First-principles data

Crystal, Symmetry, Functional, Remark, Magnetic moment [μB per atom]
cubic Li6VO5Cl, F-43m, r²SCAN, -, 0.00
Sr3Sn4Se, I4/mcm, r2SCAN+rVV10, -, 0.00
orthorhombic Ta3Nb2O11ClF, Cmcm, r2SCAN+D4, -, 0.00
monoclinic Ni5Pt3, P2/m, r²SCAN, -, 0.66
ScHfRe3Al, P-3m1, r²SCAN, -, 0.00
tetragonal Ti11Si5, I422, r²SCAN, -, 0.00
monoclinic Cu21W11Se4S40, C2, r²SCAN, the magnetic order is undecided, 0.01
trigonal ordered In0.2Ga0.8N, P3m1, r²SCAN, -, 0.00
hexagonal ThPtIn, P-62m, r²SCAN, -, 0.00
KTi4O3N2, R-3m, r2SCAN+rVV10, -, 0.00
cubic TiNi12Zn3, Im-3m, r²SCAN, -, 0.27
hexagonal AcSc14Te15, P6_3/mcm, r2SCAN+rVV10, -, 0.00